When HfCl₄ adsorbed on α-cristobalite SiO₂(101) with 4.9 OCH₃ per nm² (undissociated, 0.61 molecules/nm²) is calculated with HSE06-D3//r2SCAN+rVV10 (remark: not checked against measurements; distant slab atoms move, so it may depend on the cell's size), the adsorption energy (negative if bound) is -1.06 eV.